With hybrid DFT (HSE06), we obtain for Al3BAsP3 [Cm] (remark: doubtful: it includes the strain energy of another functional's geometry) an enthalpy of mixing ΔH_mix from the Cm end members Al3BAs4 and Al3BP4 of -26.30 meV atom⁻¹.